Simulation summary

According to GGA-PBE, GeSi5C5Sn in R3, no. 146 (-1% isotropic strain within the (0001) plane) has a hole mass (harmonic mean over directions) of 0.586 m_e, an energy relative to the unstrained cell of 3.653 meV/atom and a mean in-plane stress, positive in tension of -4.544 GPa.
According to r²SCAN, ScAlZrO5 in Amm2, no. 38 (at a pressure of 6 GPa) (remark: doubtful) has a hole mass (harmonic mean over directions) of 1.632 m_e.